Calculated properties

With HSE06 on r2SCAN geometries, we obtain for an O atom (bonded to 4 In at 2.11 to 2.33 Å) in am-In$_2$O$_3$ (quenched sample no. 7, free of defects) (remark: such values missed their lab check; a learned potential made the glass) a quadrupole coupling C_Q of ¹⁷O of 2.42 MHz.
Calculations on an isolated [10$\bar{1}$0] nanowire with a diameter of 0.58 nm, made of tantalum disilicide (TaSi$_2$) in P6$_2$22 (longitudinal transport at 300 K, one 15-atom Ta$_5$Si$_{10}$ unit per period) with r2SCAN (remark: not checked against measurements; partly reconstructed from the ideal cut; another spin state competes) yield a ballistic conductance (Fermi level shifted by -0.2 eV) of 0.998 G₀, a ballistic conductance (Fermi level shifted by -0.1 eV) of 1.07 G₀, a ballistic conductance (Fermi level shifted by +0.1 eV) of 1.99 G₀ and a ballistic conductance (Fermi level shifted by +0.2 eV) of 2.00 G₀.
Calculations on argon trapped by the aluminum vacancy in purple plague (AuAl$_2$) in Fm$\bar{3}$m with RPBE on rescaled r2SCAN geometries (remark: not checked against measurements) yield a log10 of the vacancies per host atom needed to trap half of the Ar (100 °C) of -33.5, a log10 of the vacancies per host atom needed to trap half of the Ar (400 °C) of -18.9 and a log10 of the vacancies per host atom needed to trap half of the Ar (800 °C) of -11.9.
With HSE06 ΔSCF on r2SCAN geometries, we obtain for a Zn atom (neighbours O at 1.92, 1.96, 2.00 and 2.07 Å; nearest metal Zn at 2.81 Å) in amorphous In-Zn mixed oxide with a molar In-to-Zn ratio of 1:1 (quenched sample no. 5, free of defects) (remark: not checked against measurements; a learned potential made the glass) a core-level Zn 2p binding-energy shift (relative to its element's mean in the defect-free film) of -0.17 eV.
With r2SCAN-D4//rev-vdW-DF2, we obtain for solid Ce2(dme)3(hfac)6 (ordered representation of a disordered molecular crystal, in space group P21/c, primitive cell containing 2 formula units) (remark: the same calculation in rev-vdW-DF2 missed its lab check on differences between like compounds) a static sublimation energy (no vibrations) of 227.4 kJ/mol, a sublimation enthalpy at 298 K (estimated as the static energy minus 2RT) of 222.5 kJ/mol and a D4 dispersion part of the static sublimation energy of 140.8 kJ/mol.
With r2SCAN, we obtain for the oxygen–scandium complex ($\mathrm{O_{N}}$–$\mathrm{Sc_{Al}}$) in wurtzite aluminum nitride in P6$_3$mc (charge state -1, Cs symmetry) a mean distance from O to 2 Al neighbours (for the defect's O) of 1.776 Å and a net spin moment of 0 μB.
Calculations on Zn$_2$SnO$_4$ (P$_{4122}$) with Hf/(Hf+Zn) = 3.12% (7.7×10²⁰ cm⁻³) (neutral dopant in a periodic supercell, site coordinated by 6 O, undoped r2SCAN lattice parameters, without SOC) with r2SCAN (remark: the same calculation in HSE06 missed its lab check) yield a computed change in the band gap on doping (between the host-like band edges) of -0.042 eV.
With LAK on r2SCAN geometries, we obtain for a Ga atom (bonded to 6 O; 3.47 Å from the defect) at an O vacancy holding one H (charge +1; as H on metal; the missing O was bonded to 3 Ga; nearest metals Ga at 1.6 Å, Ga at 2.8 Å, Ga at 3.0 Å, Ga at 3.1 Å and Ga at 3.3 Å) in am-Ga$_2$O$_3$ (remark: such values missed their lab check; a learned potential made the glass) a quadrupole coupling C_Q of ⁷¹Ga of 23.3 MHz.
With HSE06 (partly with r2SCAN force constants) + T-matrix, we obtain for B on In's site in ZnInGaO4 in R3m (ordered model, neutral, B relaxed off the site, like an interstitial beside a vacancy) (remark: not checked against measurements; the real, disordered material conducts heat much less well) a lowest resonant phonon-scattering frequency (sharp or broad, from the scattering phase shifts) of 2.4 THz.
With r2SCAN+rVV10//rev-vdW-DF2, we obtain for the reaction CH3OH* → CH3O* + H* on Ir(111) precovered with 2.9 CH2CHCH2 per nm² (1.03 nm² cell) (remark: the same calculation in rev-vdW-DF2 missed its lab check on clean surfaces' barriers) an activation barrier from the adsorbed reactant of 0.48 eV and a reverse activation barrier from the separately adsorbed products of 0.73 eV.
Calculations on the abstraction Ti(CH$_3$)Cl$_3$(g) + Cl(g) → Ti(CH$_2$)Cl$_3$(g) + HCl(g) with CCSD(T)//ωB97X-D3(BJ) (remark: the same calculation in ωB97M-V missed its lab check on activation energies; its basis overbinds saddles with such heavy atoms, so the barrier is probably too low) yield an activation enthalpy at 298 K (from separated reactants, doublet path) of 1.8 kJ/mol.
With r2SCAN, we obtain for an As dangling bond (backed by two Ga) near the interface of Al2O3 on As-terminated GaAs(001) (0.7 Å into the GaAs from interface 1, the upper As-terminated (001) face of GaAs against Al2O3, total charge 0, reaction: among the atoms of As-H + H2O, a step that breaks As-H and O-H and forms As-As, Al-O and H-H) (remark: one path at one site in one model; a more direct path may be much lower; only H's modes are counted; not checked against measurements) a zero-point correction to the forward barrier (with hydrogen) of -0.156 eV, a zero-point correction to the forward barrier (with deuterium) of -0.110 eV, a zero-point correction to the reverse barrier (with hydrogen) of -0.019 eV, a zero-point correction to the reverse barrier (with deuterium) of -0.013 eV, a zero-point correction to the reaction energy (with hydrogen) of -0.137 eV and a zero-point correction to the reaction energy (with deuterium) of -0.097 eV.
Calculations on the vapor-phase oxidative addition (OA) step Ru(CH$_2$CHCH$_2$)$_2$ + SiH$_2$Cl$_2$ → Ru(CH$_2$CHCH$_2$)$_2$(SiH$_2$Cl)Cl with ωB97X-D3(BJ) (remark: a species has a lower, rearranged form) yield a Hirshfeld charge on the Ru in the product of 0.36 e.
Calculations on a platinum-on-lead substitution in clausthalite (lead selenide) with r2SCAN+rVV10 with HSE06 band edges (remark: a further charge may be stable; a charge may not be stable; this method missed its lab check) yield a lowest stable charge of 0.00 e.
With r2SCAN-D4//ωB97X-D3(BJ), we obtain for an intermediate complex in the gas-phase protolytic reaction between RhF$_6$ and CH$_3$SH forming Rh(CH$_3$S)F$_5$ and HF (quartet, whose only reacting bonds are the old Rh-F and the new H-F) (remark: not checked against measurements) an enthalpy at 298 K relative to the separated reactants of -129.9 kJ/mol.
With ωB97M-V/C-PCM//B3LYP-D4, we obtain for the aqueous cleavage of the Ge-O bond of Ge(GeH3)(OH)2-OGeH3 (a cluster model of germanium's native oxide) by water (microsolvated by 3 additional waters, in pure water, associative channel) (remark: this method missed its lab check; in ωB97M-V/SMD it lies below a neighboring minimum, so is no barrier from that side) a Gibbs energy of the second transition state relative to the separated reactants (Ge-O breaks, 25 °C) of 30.9 kJ/mol.
Calculations on loss of an H atom from surface-bound Mo((CH$_3$)$_3$CN)2(N(CH$_3$)$_2$)2, leaving Mo((CH$_3$)$_3$CN)2(CH$_3$NCH$_2$)(N(CH$_3$)$_2$)* and H* on Mo(321) with a 7.8 O/nm² precoverage (surface cell area 1.67 nm²) with harmonic transition-state theory on RPBE//rev-vdW-DF2 (remark: the layer rearranges into a higher form than its reference, and a lower one may exist; may be too fast, as any rise to the separated fragments isn't counted) yield a log10 of the reaction probability per collision from the gas (300 °C, if the layer doesn't block it) of -31.6.
Calculations on the boron–chlorine complex ($\mathrm{B_{C}}$–$\mathrm{Cl_{C}}$) in 4H-silicon carbide in P6$_3$mc (4H polytype, charge +1, spin 1/2, on the hexagonal site of C and the quasi-cubic site of C, about Cs symmetry, nucleus: Si with 4 C at 1.88 to 1.91 Å and 1 Si at 2.61 Å, 2.61 Å from the atom with the most spin) with HSE06 (remark: rough, as it's sensitive to the k-mesh; the isotropic part lacks core polarization) yield an isotropic ²⁹Si hyperfine coupling a of -13.8 MHz and an axial ²⁹Si hyperfine coupling b (A∥ = a + 2b) of -1.09 MHz.
Calculations on an extra Rh atom in hydrogenated amorphous silicon carbonitride (SiCN:H) with 21% H (charge +1, mean over cells) with DD-PBE0 on r2SCAN geometries (remark: not checked against measurements; the glass is a bond-switching model; the guest binds to a flaw of the glass in some cells; may be too low, as a lower state was found) yield a barrier to migrate 10 Å from its lowest site of 3.41 eV.
Calculations on the reaction Ni(tmeda)Cl2* → Ni(tmeda)Cl* + Cl* on Ni/Si-terminated NiSi(111) precovered with 3.9 I per nm² (1.54 nm² cell, tmeda: tetramethylethylenediamine) with rev-vdW-DF2 (remark: this method missed its lab check on clean surfaces' barriers) yield an activation barrier from the adsorbed reactant of 0.37 eV.
Calculations on an O atom (bonded to 1 Si at 1.62 Å and 1 Ga at 1.82 Å with an angle of 130°; 0.5 Å into the amorphous SiO2 from the interface) in a stack of a-SiO$_2$/β-Ga$_2$O$_3$(001) with HSE06 ΔSCF (remark: atoms' shifts narrowly missed their lab check; one small model of the interface; includes this model's interface dipole) yield a core-level O 1s binding-energy shift (relative to the mean line inside the β-Ga2O3) of -0.38 eV.
With r2SCAN on HSE06 geometries, we obtain for C on O's site next to Ta on Hf's site in HfO2 in Pca21 (charge 0, spin 1/2, on the O site with 3 Hf at a mean 2.10 Å, about C1 symmetry, nucleus: Ta with 1 C at 1.96 Å and 6 O at 2.04 to 2.25 Å, part of the defect, 1.96 Å from the atom with the most spin) (remark: this charge is never the stable one; the electron may be partly the host's own) a net spin on the atom (in its Voronoi cell) of 0.071 electrons.
With r2SCAN ΔSCF, we obtain for the silicon–vacancy complex ($\mathrm{Si_{Hf}}$–$\mathrm{V_{O}}$) in hafnon (hafnium silicate) (charge -2, atom: O with 2 Si at 1.63 to 1.89 Å and 1 Hf at 2.23 Å, 1.9 Å from the defect) (remark: such values missed their lab check) a core-level O 1s binding-energy shift (relative to the perfect crystal) of -0.49 eV, an initial-state part of the O 1s shift (relative to the perfect crystal) of -0.38 eV and a final-state (screening) part of the O 1s shift (relative to the perfect crystal) of -0.11 eV.
Calculations on an O atom (bonded to 2 In and 1 Ga; to 3 In and 1 Ga without the defect; 2.89 Å from the defect) at interstitial H (charge +1; as a hydroxyl; nearest metals Ga at 2.4 Å, In at 2.5 Å, In at 2.8 Å, In at 2.9 Å and In at 3.0 Å) in amorphous indium gallium zinc oxide with an atomic ratio of In:Ga:Zn = 3:2:1 with HSE06 on r2SCAN geometries (remark: such values missed their lab check; a learned potential made the glass) yield a quadrupole coupling C_Q of ¹⁷O of 4.72 MHz.
With r2SCAN, we obtain for zinc blende Zn0.67Mg0.33O with uncompensated vacancies on 4.17% of the O sites (0 GPa, Zn$_{32}$Mg$_{16}$O$_{46}$ quasirandom supercell, single configuration) (remark: not checked against measurements) an energy relative to the wurtzite phase of 29.4 meV per formula unit.
With r2SCAN-D4/SMD//B3LYP-D4, we obtain for the OH⁻-mediated scission of the Si–O bond of the SiO$_2$ cluster model Si(OSiH$_3$)(OH)$_2$-OH in water (associative attack at 1 molar etchant, with 3 more water molecules included explicitly) (remark: this method missed its lab check) a Gibbs energy of the reactant complex relative to the separated reactants (25 °C) of -21.9 kJ/mol, a Gibbs energy of the first transition state relative to the separated reactants (Si-O forms, 25 °C) of 29.1 kJ/mol, a Gibbs energy of the intermediate relative to the separated reactants (adduct, 25 °C) of 5.8 kJ/mol, a Gibbs energy of the second transition state relative to the separated reactants (Si-O breaks and H transfer, 25 °C) of 34.5 kJ/mol and a Gibbs energy of the product complex relative to the separated reactants (25 °C) of -22.0 kJ/mol.
Calculations on a Zn atom (bonded to 4 O; 3.34 Å from the defect) at an O vacancy with one H 3.6 Å away (charge -1; as H on metal; the missing O was bonded to 1 In, 2 Ga and 1 Zn; the metals nearest to the vacant site are Ga at 1.3 Å, In at 1.7 Å, Zn at 2.7 Å, Ga at 3.1 Å and Zn at 3.3 Å) in amorphous indium gallium zinc oxide with an atomic ratio of In:Ga:Zn = 2:1:3 with r2SCAN (remark: such values missed their lab check; a learned potential made the glass; metals trap two of the electrons, and in HSE06 such forms are almost never as stable as charge +1) yield a quadrupole coupling C_Q of ⁶⁷Zn of 16.0 MHz and a field-gradient asymmetry η of 0.68.
With r2SCAN, we obtain for the carbon–sulfur complex ($\mathrm{C_{As}}$–$\mathrm{S_{As}}$) in zinc-blende gallium arsenide (charge 0, Cs symmetry, atom: the defect's S, with 4 Ga as neighbours) an on-site force constant (stiffest axis, with all other atoms held) of 7.05 eV/Å², an on-site force constant (middle axis, with all other atoms held) of 6.77 eV/Å² and an on-site force constant (softest axis, with all other atoms held) of 4.60 eV/Å².
Calculations on the etch step (*Ge)3GeBr + Br(g) → (*Ge)2GeBr2 + *Ge• (Br• breaking the Ge-Ge back bond) on (111) surface of germanium with one H atop every top-layer Ge atom (1.25 nm² surface cell) with r2SCAN+rVV10 (remark: its electronic state is in doubt; without the halogen atom's spin-orbit coupling) yield a zero-point correction to the reaction energy (from the separated reactants to the product) of 0.01 eV.
Calculations on the tetragonal (P42/nmc) phase of HfO$_2$ with cation-site La on 3.12% of cation sites and anion-site H on 1.56% of anion sites (0 GPa, Hf$_{31}$LaO$_{63}$H quasirandom supercell, single configuration) with r2SCAN+rVV10 yield an effective coordination number of H of 2.7 and a mean bond length of H of 2.103 Å.
Calculations on the boron–oxygen complex ($\mathrm{B_{C}}$–$\mathrm{O_{C}}$) in cubic diamond (carbon) (charge 0, spin 1/2, about Cs symmetry, nucleus: C with 4 C at 1.53 to 1.55 Å, 2.33 Å from the atom with the most spin) with r2SCAN on HSE06 geometries (remark: in a test radical the isotropic part was over 25% off the all-electron value) yield an isotropic ¹³C hyperfine coupling a of 41.3 MHz and an axial ¹³C hyperfine coupling b (A∥ = a + 2b) of 4.38 MHz.
Calculations on vacancy-mediated lanthanum diffusion in silver (Ag) in Fm$\bar{3}$m (substituting for Ag, as a complex with a vacant Ag site) with r2SCAN (remark: this method missed its lab check on differences between solutes) yield an activation energy of diffusion with equilibrium vacancies of 1.00 eV and an activation energy of diffusion at a fixed vacancy concentration of 0.16 eV.